gaseous ScCl3(NH3)⁻, doublet, anion of: amminetrichloroscandium / ωB97X-D3(BJ) / spin population on the ammine ligand from Hirshfeld analysis: 0.05